DFT results

Pt3S2Se4 (space group Cm), (010) surface, 3.7 Å film
functional: DFT (LDA)
electron affinity: 4.69 eV